Rb2SiSeS2 (C2/m) | r²SCAN+rVV10 | energy separation ΔE to the next valence band 0.07 eV
PrOs2 (Fd-3m) | DFT (r2SCAN) | unscreened Drude plasma energy 4.12 eV | energy of the lowest-lying plasmon 14.57 eV | plasmonic quality factor −ε1/ε2 at 633 nm 0.56 | solar absorptance αs (opaque) 33 % | light transmittance τv of a 10 nm layer 13 % | absorptive part ε2 of the interband dielectric function averaged from 800 to 2500 nm 52
Tl2Cr2GeTe6 (C2/m) | r²SCAN+rVV10 | nearest-neighbour Cr–Te distance 2.73 Å | nearest-neighbour Ge–Te distance 2.85 Å | nearest-neighbour Tl–Te distance 3.27 Å
La2IrAgAl (P2_1/m) | DFT (r2SCAN) | 450 nm reflectance 47 % | 550 nm reflectance 52 % | 633 nm reflectance 53 % | 650 nm reflectance 54 %
CoPdIrO6 (P-31c) | r²SCAN+U | O 2p electron count per atom (filled states) 4.8 | occupied O 2p band center relative to the Fermi level -3.80 eV
Tl2TiCl5 (Pmmm) | r²SCAN+U+rVV10 | Ti-projected spin moment magnitude from a calculation with spin-orbit coupling 0.82 Bohr magnetons
LiSc2Br6 (C2/c) | r²SCAN+rVV10 shifted to the HSE06 gap | long-wavelength index of refraction 2.13 | optical permittivity ε_opt 4.52 | real part of the complex refractive index at 589 nm 2.64 | zero-frequency electronic birefringence Δn(0) 0.415 | Δn at 589 nm 2.363 | direct absorption edge (α = 1 μm⁻¹) 1.65 eV
K2TiSi3O9 (P63/m) | DFT (r2SCAN) | conduction-band effective mass along c 1.9 m₀
PtIn (P6_3/mmc) | DFT (r2SCAN) | Vzz(In) 8.43 ×10²¹ V/m² | In-site field-gradient asymmetry parameter 0.00 | In NQCC (absolute value) 157 MHz | highest In NQR frequency 26.2 MHz
ZrPt2Cu (Pmmn) | DFT (r2SCAN) | Zr 4d PDOS at EF (states/eV/Zr atom) 0.54 | Pt 5d PDOS at EF (states/eV/Pt atom) 0.15 | Cu 3d PDOS at EF (states/eV/Cu atom) 0.095
PdB2S4O16 (P-1) | hybrid DFT (HSE06) | calculated smallest valence-to-conduction band separation at the same k-point 3.67 eV | calculated SOC-corrected band gap 3.64 eV
Y2NbRu3 (Cmmm) | DFT (r2SCAN) | formation energy from the elements -0.36 eV/atom
Ca4Mg3Zn (P4/mmm) | DFT (r2SCAN) | colour parameter L* 82 | a* (CIELAB colour) -1 | b* coordinate in CIELAB colour space 1 | C* (CIELAB color) 1
TlScSnF6 (P3) | DFT (r2SCAN) | calculated smallest valence-to-conduction band separation at the same k-point 5.03 eV | calculated SOC-corrected band gap 4.72 eV
Zr2IrAu (P4/mmm) | DFT (r2SCAN) | bare plasma frequency ωpl 5.02 eV | root-mean-square Fermi velocity 4.59 ×10⁵ m/s | ρ0λ product 9.60 ×10⁻¹⁶ Ω m² | lowest free-carrier plasma energy 3.15 eV | maximum plasma frequency 5.73 eV | ρλ product along the best axis 7.38 ×10⁻¹⁶ Ω m²
RbKNaBP2 (C2/m) | r²SCAN+rVV10 | centre of gravity of the occupied P 3p states with respect to the top of the valence band -1.77 eV
sodium hexatitanate (C2/m) | DFT (r2SCAN) | ⟨V_Bader⟩(Na) 10.0 Å³ | ⟨V_Bader⟩(Ti) 7.0 Å³ | ⟨V_Bader⟩(O) 14.7 Å³
Ca8CuSn2 (C2/m) | DFT (r2SCAN) | volume-normalised absorption cross-section of a small spherical particle in water over 400–700 nm 25 μm²/μm³ | volume-normalised absorption cross-section of a small spherical particle in water over 700–1350 nm 7.6 μm²/μm³
SrBi4Si3O13 (P6_3) | DFT (r2SCAN) | energy separation ΔE to the next valence band 0.00 eV
Ba2ZrW2N6 (R-3m) | DFT (r2SCAN) | calculated energy band gap 1.15 eV
TiRhIrGa (F-43m) | DFT (r2SCAN) | ⟨V_Bader⟩(Ti) 8.8 Å³ | ⟨V_Bader⟩(Rh) 16.8 Å³ | ⟨V_Bader⟩(Ir) 20.1 Å³ | ⟨V_Bader⟩(Ga) 11.3 Å³
La4SiSb (C2/c) | DFT (r2SCAN) | atomic volume 31.5 Å^3/atom
K2NaLiSe2 (Ibam) | r²SCAN+rVV10 | K 3p electron count per atom (filled states) 6.0 | centre of gravity of the occupied K 3p states with respect to the top of the valence band -13.41 eV | Se 4p electron count per atom (filled states) 5.4 | centre of gravity of the occupied Se 4p states with respect to the top of the valence band -0.81 eV
Ca3PbCl8 (R-3m) | r²SCAN+rVV10 | effective mass of electrons 1.60 m₀